Computed values

Si-H bond scission in Si(SiH3)2(OH)-H by HF plus H3O⁺ in aqueous solution (model of silicon), associative route in 1 M pre-associated etchant with 3 extra explicit solvent waters by LC-ωPBE-D3(BJ)/SMD//B3LYP-D4 (remark: this method missed its lab check; the change with temperature is unreliable) -> log10 of the Eyring rate per bond in s⁻¹ (80 °C, 1 mol/L of preassociated etchant) 1.0